Computed values

Compound	Space group	System	Functional	Result
PbTaY	P4/nmm	-	r2SCAN+rVV10	density of states within about 0.2 eV of the Fermi level 0.848 states/eV per atom
STi2	P63/mmc	lattice parameters set to Ti2Se values	r2SCAN+SOC	density of states within about 0.2 eV of the Fermi level 0.808 states/eV per atom
Co2W	C2/m	3 GPa	DFT (PBEsol)	density of states within about 0.2 eV of the Fermi level 1.087 states/eV per atom
Al4Rh5Tl	P4/mmm	shear strain of +2.4% between the [100] and [001] directions	HSE03	density of states within about 0.2 eV of the Fermi level 0.223 states/eV per atom; energy relative to the unstrained cell 1.308 meV/atom; shear stress 1.249 GPa
AsMnTi	P-62m	-	DFT (PBEsol)	density of states within about 0.2 eV of the Fermi level 0.734 states/eV per atom; spin polarisation near the Fermi level 5.94 %; largest spin moment on one atom 0.397 μB
Co5RuW2	Amm2	uniaxially strained by +3% along [010]	r2SCAN+rVV10	density of states within about 0.2 eV of the Fermi level 0.872 states/eV per atom
Au2Ni2Sn3	Amm2	-	r2SCAN meta-GGA	density of states within about 0.2 eV of the Fermi level 0.543 states/eV per atom
BaBiCaO6Sn	F-43m	3 GPa	OFR2	density of states within about 0.2 eV of the Fermi level 0.104 states/eV per atom
InNb6Ti	Amm2	1.5 GPa	r2SCAN meta-GGA	density of states within about 0.2 eV of the Fermi level 0.895 states/eV per atom
Se4Y3	R-3m	-	SOGGA	density of states within about 0.2 eV of the Fermi level 0.273 states/eV per atom
A15 CoV3	-	uniaxially strained by -1% along [001]	r2SCAN meta-GGA	density of states within about 0.2 eV of the Fermi level 0.643 states/eV per atom; energy relative to the unstrained cell 1.516 meV/atom; uniaxial stress, positive in tension -3.973 GPa
Ti5Te4	I4/m	at 1 GPa	DFT (PBEsol)	density of states within about 0.2 eV of the Fermi level 0.724 states/eV per atom
Cu7Ti	P-6m2	-	BLYP	density of states within about 0.2 eV of the Fermi level 0.532 states/eV per atom
CoGe2	P42/mnm	-	HSEsol+SOC	density of states within about 0.2 eV of the Fermi level 0.281 states/eV per atom
CaFeGe2Ir	I-4m2	-	DFT (PBEsol)	density of states within about 0.2 eV of the Fermi level 0.708 states/eV per atom; spin polarisation near the Fermi level -53.03 %; largest spin moment on one atom 0.896 μB
Ta	Fd-3m	-	WC	density of states within about 0.2 eV of the Fermi level 1.103 states/eV per atom